compound, system, functional, remark, result
amorphous In-Ga-Zn oxide (In:Ga:Zn = 2:1:2), "O atom (bonded to 2 Ga and 1 Zn at 1.82 to 1.92 Å), defect-free, quenched sample 1", LAK on r2SCAN geometries, such values missed their lab check; a learned potential made the glass, quadrupole coupling C_Q of ¹⁷O 5.09 MHz
a-InGaZnO4, "O atom (bonded to 1 In, 1 Ga and 2 Zn; 2.49 Å from the defect) at an O vacancy holding one H (charge -1; as H on metal; the missing O was bonded to 2 In and 2 Zn; nearest metals Zn at 1.6 Å, Zn at 2.2 Å, In at 2.3 Å, In at 2.6 Å and Zn at 3.1 Å)", LAK on r2SCAN geometries, "such values missed their lab check; a learned potential made the glass; it may ionize in a larger cell; metals trap two of the electrons, and in HSE06 such forms are almost never as stable as charge +1; includes a lasting rearrangement of the glass", quadrupole coupling C_Q of ¹⁷O 1.35 MHz
"amorphous multicomponent oxide with In, Ga and Zn cations in a mole ratio of 2:3:1", "O atom (bonded to 2 In, 1 Ga and 1 Zn; 3.82 Å from the defect) at an O vacancy holding one H (charge +1; as H on metal; the missing O was bonded to 1 In and 2 Ga; nearest metals Ga at 1.8 Å, In at 2.2 Å, Ga at 2.9 Å, Ga at 3.4 Å and Ga at 3.6 Å)", HSE06 on r2SCAN geometries, such values missed their lab check; a learned potential made the glass; includes a lasting rearrangement of the glass, quadrupole coupling C_Q of ¹⁷O 1.80 MHz
amorphous indium-zinc oxide (5:1 In:Zn), "O atom (bonded to 3 In and 1 Zn; 3.89 Å from the defect) at an O vacancy holding one H (charge +1; as H on metal; the missing O was bonded to 4 In; nearest metals In at 2.2 Å, In at 2.3 Å, In at 2.5 Å, In at 2.7 Å and Zn at 2.9 Å)", r2SCAN, such values missed their lab check; a learned potential made the glass, quadrupole coupling C_Q of ¹⁷O 1.82 MHz; field-gradient asymmetry η 0.66
amorphous In-Ga oxide (In:Ga = 2:1), "O atom (bonded to 4 In; 3.51 Å from the defect) at an O vacancy (charge 0; the missing O was bonded to 2 In and 1 Ga; nearest metals In at 1.7 Å, In at 1.7 Å, Ga at 2.6 Å, Ga at 3.1 Å and Ga at 3.3 Å)", r2SCAN, such values missed their lab check; a learned potential made the glass; it may ionize in a larger cell, quadrupole coupling C_Q of ¹⁷O -2.15 MHz; field-gradient asymmetry η 0.30
amorphous In-Ga-Zn oxide (In:Ga:Zn = 5:1:3), "O atom (bonded to 1 In, 1 Ga and 2 Zn at 1.86 to 2.35 Å) (the lower in coupling of 2 such), defect-free, quenched sample 1", HSE06 on r2SCAN geometries, such values missed their lab check; a learned potential made the glass, quadrupole coupling C_Q of ¹⁷O -1.43 MHz
amorphous indium-zinc oxide (1:3 In:Zn), "O atom (bonded to 1 In and 3 Zn at 1.96 to 2.13 Å) (the lower in coupling of 2 such), pristine structure from quench run 4", r2SCAN, such values missed their lab check; a learned potential made the glass, quadrupole coupling C_Q of ¹⁷O -3.65 MHz; field-gradient asymmetry η 0.52
"amorphous multicomponent oxide with In, Ga and Zn cations in a mole ratio of 10:1:1", "O atom (bonded to 3 In and 1 Ga; 2.86 Å from the defect) at an O vacancy holding one H (charge +1; as H on metal; the missing O was bonded to 4 In; nearest metals In at 2.0 Å, In at 2.3 Å, In at 2.6 Å, In at 2.7 Å and Ga at 3.4 Å)", r2SCAN, such values missed their lab check; a learned potential made the glass, quadrupole coupling C_Q of ¹⁷O 1.24 MHz; field-gradient asymmetry η 0.67
amorphous In-Ga oxide (In:Ga = 1:1), "O atom (bonded to 2 In and 1 Ga; to 3 In and 1 Ga without the defect; 2.29 Å from the defect) at an O vacancy holding one H (charge +1; as H on metal; the missing O was bonded to 3 In; nearest metals In at 2.0 Å, In at 2.2 Å, In at 2.5 Å, Ga at 3.4 Å and In at 3.4 Å)", r2SCAN, such values missed their lab check; a learned potential made the glass, quadrupole coupling C_Q of ¹⁷O 4.08 MHz; field-gradient asymmetry η 0.37
"amorphous multicomponent oxide with In, Ga and Zn cations in a mole ratio of 1:1:2", "O atom (bonded to 1 In, 1 Ga and 1 Zn; to 1 In, 1 Ga and 2 Zn without the defect; 2.84 Å from the defect) at an O vacancy (charge +2; the missing O was bonded to 1 In and 3 Zn; nearest metals In at 2.1 Å, Zn at 2.3 Å, Zn at 2.5 Å, Zn at 2.8 Å and Ga at 3.4 Å)", r2SCAN, such values missed their lab check; a learned potential made the glass, quadrupole coupling C_Q of ¹⁷O 5.80 MHz; field-gradient asymmetry η 0.19
"amorphous multicomponent oxide with In, Ga and Zn cations in a mole ratio of 1:2:1", "O atom (bonded to 1 Ga and 2 Zn; 2.47 Å from the defect) at an O vacancy holding two H (charge +2; as one H on metal and a hydroxyl; the missing O was bonded to 1 In, 2 Ga and 1 Zn; nearest metals Ga at 1.7 Å, Ga at 2.2 Å, In at 2.4 Å, Zn at 2.5 Å and Zn at 3.6 Å)", LAK on r2SCAN geometries, such values missed their lab check; a learned potential made the glass, quadrupole coupling C_Q of ¹⁷O 3.95 MHz
"amorphous multicomponent oxide with In, Ga and Zn cations in a mole ratio of 2:2:1", "O atom (bonded to 2 In and 1 Ga at 1.81 to 2.12 Å), pristine structure from quench run 1", r2SCAN, such values missed their lab check; a learned potential made the glass, quadrupole coupling C_Q of ¹⁷O 6.56 MHz; field-gradient asymmetry η 0.26
amorphous In-Ga-Zn oxide (In:Ga:Zn = 1:3:2), "O atom (bonded to 2 Ga and 1 Zn; 3.54 Å from the defect) at interstitial H (charge -1; as a hydroxyl; nearest metals Ga at 2.4 Å, Zn at 2.5 Å, Zn at 2.5 Å, Zn at 2.7 Å and Ga at 2.7 Å)", LAK on r2SCAN geometries, "such values missed their lab check; a learned potential made the glass; metals trap two of the electrons, and in HSE06 such forms are almost never as stable as charge +1; includes a lasting rearrangement of the glass", quadrupole coupling C_Q of ¹⁷O 4.32 MHz
"amorphous multicomponent oxide with In, Ga and Zn cations in a mole ratio of 2:1:1", "O atom (bonded to 2 In, 1 Ga and 1 Zn at 1.90 to 2.40 Å), pristine structure from quench run 7", r2SCAN with semicore states, such values missed their lab check; a learned potential made the glass, quadrupole coupling C_Q of ¹⁷O 2.88 MHz
amorphous indium-zinc oxide (1:1 In:Zn), "O atom (bonded to 2 In and 2 Zn at 1.89 to 2.21 Å), pristine structure from quench run 2", HSE06 on r2SCAN geometries, such values missed their lab check; a learned potential made the glass, quadrupole coupling C_Q of ¹⁷O -2.18 MHz
amorphous indium-gallium oxide (3:1 In:Ga), "O atom (bonded to 4 In at 2.13 to 2.31 Å), pristine structure from quench run 3", r2SCAN with semicore states, such values missed their lab check; a learned potential made the glass, quadrupole coupling C_Q of ¹⁷O 2.76 MHz
"amorphous multicomponent oxide with In, Ga and Zn cations in a mole ratio of 2:1:3", "O atom (bonded to 1 In, 1 Ga and 1 Zn at 1.82 to 2.05 Å), pristine structure from quench run 1", r2SCAN with semicore states, such values missed their lab check; a learned potential made the glass, quadrupole coupling C_Q of ¹⁷O 4.64 MHz
amorphous In-Ga-Zn oxide (In:Ga:Zn = 4:1:1), "O atom (bonded to 2 In and 1 Ga at 1.99 to 2.12 Å), defect-free, quenched sample 1", r2SCAN with semicore states, such values missed their lab check; a learned potential made the glass, quadrupole coupling C_Q of ¹⁷O 3.94 MHz
amorphous indium-gallium oxide (1:5 In:Ga), "O atom (bonded to 1 In and 2 Ga at 1.84 to 2.12 Å), pristine structure from quench run 1", LAK on r2SCAN geometries, such values missed their lab check; a learned potential made the glass, quadrupole coupling C_Q of ¹⁷O 6.49 MHz
amorphous gallium-zinc oxide (1:1 Ga:Zn), "O atom (bonded to 1 Ga and 3 Zn; to 1 Ga and 2 Zn without the defect; 3.81 Å from the defect) at an O vacancy holding one H (charge -1; as H on metal; the missing O was bonded to 2 Ga and 2 Zn; nearest metals Ga at 1.3 Å, Zn at 1.8 Å, Zn at 2.1 Å, Zn at 3.2 Å and Zn at 3.4 Å)", r2SCAN, "such values missed their lab check; a learned potential made the glass; metals trap two of the electrons, and in HSE06 such forms are almost never as stable as charge +1", quadrupole coupling C_Q of ¹⁷O 2.13 MHz; field-gradient asymmetry η 0.62
amorphous indium-zinc oxide (2:1 In:Zn), "O atom (bonded to 2 In and 1 Zn; 3.71 Å from the defect) at an O vacancy (charge +2; the missing O was bonded to 3 In; nearest metals In at 2.1 Å, In at 2.6 Å, In at 3.4 Å, In at 3.5 Å and In at 3.5 Å)", r2SCAN, such values missed their lab check; a learned potential made the glass, quadrupole coupling C_Q of ¹⁷O 4.85 MHz; field-gradient asymmetry η 0.55
"amorphous multicomponent oxide with In, Ga and Zn cations in a mole ratio of 3:1:2", "O atom (bonded to 1 In and 3 Zn; 2.69 Å from the defect) at interstitial H (charge -1; as H on metal; nearest metals In at 1.7 Å, Zn at 2.4 Å, Zn at 2.4 Å, Zn at 2.5 Å and In at 2.8 Å)", LAK on r2SCAN geometries, such values missed their lab check; a learned potential made the glass; usually not the lowest form at this charge, quadrupole coupling C_Q of ¹⁷O 3.94 MHz
amorphous In-Ga-Zn oxide (In:Ga:Zn = 4:2:3), "O atom (bonded to 3 In and 1 Zn; 3.10 Å from the defect) at an O vacancy (charge +2; the missing O was bonded to 2 In, 1 Ga and 1 Zn; nearest metals In at 2.0 Å, Zn at 2.3 Å, Ga at 2.3 Å, In at 2.7 Å and In at 3.4 Å)", LAK on r2SCAN geometries, such values missed their lab check; a learned potential made the glass; the structure isn't a minimum in HSE06, quadrupole coupling C_Q of ¹⁷O -1.96 MHz
"amorphous multicomponent oxide with In, Ga and Zn cations in a mole ratio of 1:3:6", "O atom (bonded to 1 In, 1 Ga and 2 Zn; 3.47 Å from the defect) at an O vacancy holding one H (charge +1; as H on metal; the missing O was bonded to 2 In, 1 Ga and 1 Zn; nearest metals In at 1.8 Å, Zn at 2.2 Å, Ga at 2.2 Å, In at 2.5 Å and Zn at 3.4 Å)", HSE06 on r2SCAN geometries, such values missed their lab check; a learned potential made the glass; includes a lasting rearrangement of the glass, quadrupole coupling C_Q of ¹⁷O -2.70 MHz